LDA on r2SCAN+rVV10 geometries predicts that a shorted capacitor of polar (Pca21) Hf0.5Zr0.5O2 (111) between Ru(0001) electrodes (6 cation planes thick, ordered alloy, hcp Ru strained to fit the film, abrupt single-domain model, polarization counted from cubic fluorite, with Sn in place of all the outermost cations at its top interface, at the top electrode) (remark: the same calculation in r2SCAN+rVV10 missed its lab check; includes any change in the interface's bonding) has a change in electron barrier height on polarisation reversal (pointing away from the electrode minus towards it) of 0.28 eV.
PBEsol with a finer k-mesh on r2SCAN+rVV10 geometries gives the short-circuited Ru(0001)/Pca2_1-HfO$_{2}$(111)/Ru(0001) heterostructure (6 cation planes thick, hcp Ru strained to fit the film, abrupt single-domain model, polarization counted from cubic fluorite, with 1/2 O added for each outermost cation at its top interface, at the bottom electrode) (remark: the same calculation in r2SCAN+rVV10 missed its lab check; includes any change in the interface's bonding) a change in electron barrier height on polarisation reversal (pointing away from the electrode minus towards it) of -0.10 eV.
PBEsol on r2SCAN+rVV10 geometries gives a shorted capacitor of polar (Pca21) Hf0.5Zr0.5O2 (001) between W(110) electrodes (8 cation planes thick, ordered alloy, at +1% biaxial strain, bcc W strained to fit the film, abrupt single-domain model, polarization counted from cubic fluorite) (remark: the same calculation in r2SCAN+rVV10 missed its lab check; includes any change in the interface's bonding) a change in electron barrier height on polarisation reversal (pointing away from the electrode minus towards it) of -0.50 eV.
r2SCAN+rVV10 gives a shorted capacitor of tetragonal (P4mm) PbTiO3 (001) between Cu(001) electrodes (17 cation planes thick, ending in TiO2, fcc Cu strained to fit the film, abrupt single-domain model) (remark: this method missed its lab check; the electrode is strained by up to 8.7%; carriers spilled into the film in r2SCAN+rVV10, so barriers and fields reflect a pinned band edge, not the interface; includes any change in the interface's bonding) a change in electron barrier height on polarisation reversal (pointing away from the electrode minus towards it) of 1.04 eV and an effective screening length of 0.070 Å.